Calculated properties

## GdWB4 [P6/mmm, No. 191]
r2SCAN results
density: 10.48 g/cm3
energy relative to competing phases: 156 meV per atom
E_coh: 6.57 eV per atom
DOS(EF): 0.26 per eV per atom

## GeSb2O7 [Pnma, No. 62]
r2SCAN+rVV10 results
average volume per atom: 12 Å³ per atom

## Cu2AuGe [Pmma, No. 51]
r2SCAN results
density: 10.39 g/cm3
energy relative to competing phases: 40 meV per atom
E_coh: 3.77 eV per atom
DOS(EF): 0.24 per eV per atom

## ZnGeO2 [P1]
r2SCAN results
calculated band gap Eg: 0.1 eV